DFT results

Be4SiGe3P2Sb2As4 in P1
functional: GGA-PBEsol
volume: 20 Å³ per atom

(010)-oriented Ge$_3$Se$_4$ surface in C2/m, slab thickness = 7.4 Å
functional: HSE
remark: doubtful: this k-mesh is coarse for a metal
electron affinity: 4.5 eV